Simulation summary

optB88-vdW//rev-vdW-DF2 predicts that the reaction Ni(CH2CHCH2)(Cp)* → Ni(cyclo[CCHCHCHCH])(CH2CHCH2)* + H* on Al-terminated NiAl(100) (remark: this method puts whole depositions too far uphill; an adsorbate's ring lies on the surface, and has nearly left its metal) has a reaction energy with each species adsorbed separately of -0.47 eV. transition-state theory on ωB97M-V//r2SCAN+rVV10 gives the reaction Ga(C2H5)3(g) + NH2* → NH(Ga(C2H5)2)* + C2H6(g) (exchange with a surface group; the two bonds swap partners) at a surface Al atom on otherwise bare AlN(10-10) (a neighbouring N bears H, 1.23 nm² cell) (remark: not checked against measurements; crowded by its periodic images) a log10[k(1100 °C)/s⁻¹], starting from the adsorbed state of 6.3, a log10[k(1350 °C)/s⁻¹], starting from the adsorbed state of 7.4 and a log10[k(1600 °C)/s⁻¹], starting from the adsorbed state of 8.2. DFT-PBEsol predicts that Au adatom at a close-packed Nb(110) step (remark: the same calculation in r2SCAN+rVV10 missed its lab check on metal adatoms) has an adsorption energy of the adatom attached to the step from the lower terrace, free-atom reference (negative = bound) of -4.788 eV. PBEsol on r2SCAN geometries gives Rh on Ir's site in IrSi (Pnma) (remark: not checked against measurements) a defect formation energy of dissolved Rh, chemical potentials fixed by bulk Rh and bulk Ir of -0.37 eV. r2SCAN-D4/SMD//B3LYP-D4 gives the aqueous cleavage of the Si-O bond of Si(OSi(OH)3)F2-OSi(OH)3 (a cluster model of SiO2) by HF2⁻ (3 further explicit waters, etchant at 1 mol/L, associative path) (remark: this method missed its lab check; in ωB97M-V/SMD it lies below a neighboring minimum, so is no barrier from that side) a ΔG(separated reactants → H-transfer TS3) at 25 °C of -20.1 kJ mol⁻¹. r2SCAN with semicore states predicts that the 36 Zn atoms in amorphous In-Ga-Zn-O (In:Ga:Zn = 2:1:3) (defect-free, quenched sample 4) (remark: such values missed their lab check; a learned potential made the glass) has an average absolute nuclear quadrupole coupling constant C_Q of ⁶⁷Zn across all sites of 19.6 MHz, an average magnitude of C_Q(⁶⁷Zn) for the 28 Zn atoms bonded to 4 O of 19.9 MHz and an average magnitude of C_Q(⁶⁷Zn) for the 8 Zn atoms bonded to 5 O of 18.7 MHz. r2SCAN molecular dynamics gives the recoil ejection of Cl from the surface of Si(111), with one Cl on each top Si atom (kick 50° from the outward normal at a random open azimuth to the Cl atom, which has 1 Cl-Si bond to the surface and is outermost, 1.15 nm² cell at 0 K, one trajectory after a recoil of 6.139 eV) an outward normal displacement of Cl at t = 16.07 fs of 0.54 Å, an outward normal displacement of Cl at t = 39.5 fs of 1.04 Å, an outward normal displacement of Cl at t = 69.51 fs of 1.53 Å, an outward normal displacement of Cl at t = 100.42 fs of 2.07 Å, an outward normal displacement of Cl at t = 128.14 fs of 2.54 Å and an outward normal displacement of Cl at t = 155.96 fs of 3.00 Å. DFT-PBEsol predicts that tetragonal (P42/nmc) ZrO2 with Nb on 6.25% of the cation sites and N on 3.12% of the anion sites (stress-free, one quasi-random Zr30Nb2O62N2 cell) (remark: the same calculation in r2SCAN+rVV10 missed its lab check) has a relative energy with respect to the ferroelectric Pca2_1 phase of 23.7 meV per formula unit.